compound; symmetry; case; method; remark; result
Ti2B2C; R-3m; pair: B C; PET-MAD scaled to r2SCAN, in a cluster expansion on structures that the potential relaxed and DFT didn't; or higher; "order–disorder transition temperature from an MLIP-based cluster expansion scaled to DFT 4000 K; complete disordering temperature (MLIP-based cluster expansion, scaled to DFT) 4000 K"
Ba2NiFeO6; R-3m; pair: Fe Ni; PET-OMATPES scaled to r2SCAN, in a cluster expansion on structures that the potential relaxed and DFT didn't; -; "order–disorder transition temperature from an MLIP-based cluster expansion scaled to DFT 2125 K; proportion of anti-site defects at 1000 K (MLIP-based CE, DFT-scaled) 1.2 %; DFT-scaled ordering energy (ML potential cluster expansion) 30 meV/atom"